Computed values

According to PET-OMAD-S (machine-learned potential), In$_{3}$SbTe$_{2}$ (IST) (Immm) (cell parameters taken from Sc$_{3}$SbTe$_{2}$) has a lowest optical phonon at the zone centre (negative if imaginary) of 33.66 cm⁻¹.

At the r2SCAN level, Ag2ZnSnS4 (I-42m) (-1% biaxial strain in the (110) plane) shows a lowest optical phonon at the zone centre (negative if imaginary) of 42.73 cm⁻¹.